First-principles data

compound & space group & method & remark & formation energy [eV per atom] \\
\hline
TaTi7N4 & P3m1 & DFT (r2SCAN) & - & -1.40 \\
InGeSb & P6$_{3}$mc, No. 186 & hybrid DFT (HSE06) & doubtful: it includes the strain energy of another functional's geometry & 0.10 \\
La$_{2}$Ni$_{3}$ & P-3m1, No. 164 & DFT (r2SCAN) & - & -0.22 \\
Cd2SeTe & P3m1 & optB88-vdW & - & -0.48 \\
Ba5Bi4 & Cmce & SevenNet-0+D3(BJ) (machine-learned potential) & - & -0.99 \\
Pd$_{2}$NiSi$_{4}$ & R-3m, No. 166 & DFT-PBEsol & - & -0.40 \\
Sc2Pd4ZnIn & R-3m & DFT (r2SCAN) & - & -0.84 \\
Pt$_{3}$Ni$_{5}$ & I-4m2, No. 119 & hybrid DFT (HSE06) & doubtful: the cell isn't fully relaxed & -0.27 \\
Pb$_{5}$Ge$_{4}$Sn & Imm2, No. 44 & DFT-PBEsol & - & 0.26 \\
Ti2Ru4Ni2B & I4/mmm & DFT-PBEsol & - & -0.41 \\
Hf$_{3}$Mo$_{2}$C$_{2}$N$_{3}$ & R3m, No. 160 & MACE-MPA-0 (machine-learned potential) & - & -1.07 \\
Pt$_{4}$BSi & C2/m, No. 12 & RPA@r²SCAN & - & -0.41 \\
WTaMoNi$_{5}$ & Cm, No. 8 & DFT-PBEsol & - & -0.05 \\
Pt$_{2}$MoS$_{6}$ & C2/m, No. 12 & r²SCAN-L & doubtful: it includes the strain energy of another functional's geometry & -0.44 \\
TaNb$_{2}$S$_{3}$Se$_{3}$ & P3m1, No. 156 & optB88-vdW & doubtful: it includes the strain energy of another functional's geometry & -1.06 \\
MgGeS3 & C2/c & hybrid DFT (HSE06) & doubtful: it includes the strain energy of another functional's geometry & -0.79 \\